| crystal | space group | theory | result |
|---|---|---|---|
| C$_{7}$H$_{12}$ClNO$_{3}$S | #2 | r²SCAN+rVV10 | mean Bader charge (C) 0.28 e; mean Bader charge (H) 0.28 e; mean Bader charge (O) -1.21 e; mean Bader charge (N) -1.23 e; mean Bader charge (S) 0.33 e; mean Bader charge (Cl) -0.75 e |
| Mg-Ag-In compound MgAgIn$_{14}$ | #123 | DFT (r2SCAN) | mean Bader charge (Mg) 1.42 e; mean Bader charge (Ag) -0.24 e; mean Bader charge (In) -0.08 e |
| Sr-Pd-Au compound Sr$_{5}$Pd$_{2}$Au | #140 | DFT (r2SCAN) | mean Bader charge (Sr) 1.18 e; mean Bader charge (Pd) -1.77 e; mean Bader charge (Au) -2.24 e |
| C$_{7}$H$_{11}$LaN$_{10}$O$_{6}$ | #24 | r²SCAN+rVV10 | mean Bader charge (La) 2.32 e; mean Bader charge (C) 0.88 e; mean Bader charge (O) -1.27 e; mean Bader charge (N) -0.63 e; mean Bader charge (H) 0.49 e |